{"compound": "alpha-quartz GeO2", "space_group": "P3121", "system": "F on O's site, in the growth that favours it most", "method": "r²SCAN with HSE06 band edges", "formation energy with Fermi level in mid gap [eV]": 0.15}
{"compound": "AgCd2AlSe4", "space_group": "I-42m", "system": "(101) surface, ending in half a plane of Ag over Se, from the bulk band edges", "method": "hybrid DFT (HSE06)", "electron affinity [eV]": 4.42}
{"compound": "CaxSr1−xO (x = 0.246)", "space_group": "Fm-3m", "system": "configurationally random alloy", "method": "DFT (r2SCAN)", "mean nearest neighbour distances (Ca–O) [Å]": 2.48, "mean nearest neighbour distances (Sr–O) [Å]": 2.56}
{"compound": "Sr3AlSb3", "space_group": "Cmce", "system": "C_Sb center, at (0, 0.21, 0.39), Wyckoff 8f, defect E_form minimized over allowed chemical potentials", "method": "r²SCAN+rVV10 with HSE06 band edges", "formation energy with Fermi level in mid gap [eV]": 2.71}
{"compound": "SrLaAsSe", "space_group": "R3m", "system": "C_As center", "method": "r²SCAN+rVV10 with HSE06 band edges", "transition level above valence band (0/-1) [eV]": 0.68, "transition level below conduction band (0/-1) [eV]": 0.68}
{"compound": "CdZnTe2", "space_group": "Cm", "system": "Dy on Cd's site, site 2a at 0.24 0 0.91", "method": "hybrid DFT (HSE06)", "remark": "4f levels left out", "transition level above valence band (+1/0) [eV]": 1.82, "transition level below conduction band (+1/0) [eV]": 0.02}
{"compound": "tetragonal YNbO4(1 0 1) slab", "system": "YO termination above O, O, Nb, O, O, Nb, O, O, YO and O, from the bulk band edges", "method": "DFT (r2SCAN)", "ionization potential [eV]": 5.81}
{"compound": "ordered Mg0.5Cd0.5SnP2(1 0 1) slab", "space_group": "I-4", "system": "a half-occupied layer of P termination above Cd, P and Sn, from the bulk band edges", "method": "r²SCAN+rVV10", "electron affinity [eV]": 3.76}
{"compound": "sinoite (Si2ON2)", "system": "C_O center", "method": "r²SCAN with HSE06 band edges", "emission width at 300 K (hole capture at charge -1) [eV]": 0.69}
{"compound": "CeZn3", "space_group": "Pnma", "system": "(001) surface, ending in Ce over Zn", "method": "DFT (r2SCAN)", "moment within spheres of topmost atoms (Ce) [μB]": 1.07}
{"compound": "TiGeSi", "space_group": "C2/c", "system": "dilute B_Si center", "method": "DFT (r2SCAN)", "remark": "with a chemical potential of -0.27 eV for the replaced atom", "heat of solution from its element [eV]": 1.62}
{"compound": "ordered Hf0.75Zr0.25O2", "space_group": "P-1", "system": "Nb_Hf center, Wyck. 2i, x/a = 0.22, y/b = 0.21, z/c = 0.98", "method": "r²SCAN with HSE06 band edges", "remark": "further charges may be stable", "unpaired electrons (charge +1)": 0.00, "unpaired electrons (charge 0)": 1, "unpaired electrons (charge -1)": 2}
{"compound": "Sr5V3O12F", "space_group": "P6_3/m", "system": "Mo_V center", "method": "r²SCAN with HSE06 band edges", "emission width at 300 K (hole capture at charge 0) [eV]": 0.78}
{"compound": "Cu2O", "space_group": "Pn-3m", "system": "Cl on O's site next to Na on Cu's site", "method": "DFT (r2SCAN)", "binding energy (positive if they attract) (Cl_O(+1) + Na_Cu(0) → Cl_O–Na_Cu(+1)) [eV]": 0.48}
{"compound": "CuAu-ordered CuAlS2", "system": "V_S center", "method": "DD-RSH-CAM", "transition level above valence band (+2/0) [eV]": 0.82, "transition level below conduction band (+2/0) [eV]": 2.68, "transition level above valence band (0/-1) [eV]": 2.32, "transition level below conduction band (0/-1) [eV]": 1.19}
{"compound": "chalcopyrite-type ZnSnSb2", "system": "Sb_Sn center", "method": "r²SCAN+rVV10 with HSE06 band edges", "transition level above valence band (+1/0) [eV]": 0.38, "transition level below conduction band (+1/0) [eV]": 0.19}
{"compound": "ZrO2", "space_group": "P4_2/nmc", "system": "Gd_Zr center", "method": "DD-RSH-CAM", "remark": "4f levels left out", "transition level above valence band (+1/-1) [eV]": 1.87, "transition level below conduction band (+1/-1) [eV]": 4.79}
{"compound": "La4Bi2S9", "space_group": "Pnma", "system": "Bi_S center, 4c site (0.44, 0.25, 0.21)", "method": "hybrid DFT (HSE06)", "remark": "further charges may be stable", "transition level above valence band (+3/+1) [eV]": 0.63, "transition level below conduction band (+3/+1) [eV]": 1.07, "transition level above valence band (+1/-1) [eV]": 1.10, "transition level below conduction band (+1/-1) [eV]": 0.60}
{"compound": "TlBiTe2", "space_group": "R-3m", "system": "Pb on Tl's site", "method": "hybrid DFT (HSE06)", "remark": "further charges may be stable", "transition level above valence band (+1/0) [eV]": 0.67, "transition level below conduction band (+1/0) [eV]": 0.00}
{"compound": "Ni2Sc2O7", "space_group": "Fd-3m", "system": "self-localized hole", "method": "DFT (r2SCAN)", "remark": "no self-trapped carrier was found", "trapping energy [eV]": 0.00}
{"compound": "BaS2", "space_group": "C2/c", "system": "H_i center, in the growth limit that most favours this defect", "method": "r²SCAN+rVV10 with HSE06 band edges", "formation energy with Fermi level in mid gap [eV]": 1.82}
{"compound": "AgMo6S8 Chevrel phase(11-20) slab", "system": "S termination above MoS", "method": "DFT (r2SCAN)", "outer atoms move out from slab middle (S) [Å]": 0.07}
{"compound": "KSnO(PO4)", "space_group": "Pna21", "system": "Al on Sn's site, site 4a at 0.25 0.75 0.8", "method": "r²SCAN with HSE06 band edges", "zero phonon line (electron capture at charge 0) [eV]": 3.64, "relaxation energy (electron capture at charge 0) [eV]": 0.88, "mean phonon energy (electron capture at charge 0) [meV]": 75, "lower bound on the Huang Rhys factor (electron capture at charge 0)": 11.8, "classical barrier to nonradiative capture (electron capture at charge 0) [eV]": 2.14, "emission peak if radiative (electron capture at charge 0) [eV]": 2.75}
{"compound": "CuRh2F11", "space_group": "Iba2", "method": "hybrid DFT (HSE06)", "calculated layer band gap [eV]": 0.57}